Simulation summary

Calculations on the Ca-vacancy pair (Ca_Ga–Va_Ga) in beta-Ga2O3 (C2/m, no. 12) (at Ga sites with 4 O neighbors (average 1.84 Å) and 6 O neighbors (average 2.00 Å), spin moment 2 μB in the 0 charge state and 1 μB in the -1 charge state) with r2SCAN (remark: the same atoms are lower as another defect; the spin is unsure; from an extrapolated curve; such barriers missed their lab check, and real ones can be far lower) yield an Eb,n (classical, CC diagram, q = 0 before capture) of 0.34 eV.